formula  system  theory  remark  nuclear quadrupole coupling constant C_Q of ¹⁷O [MHz]
amorphous Ga-Zn oxide (Ga:Zn = 1:2)  O atom (bonded to 4 Zn at 1.85 to 2.02 Å), defect-free, quenched sample 1  r2SCAN with semicore states  such values missed their lab check; a learned potential made the glass  2.12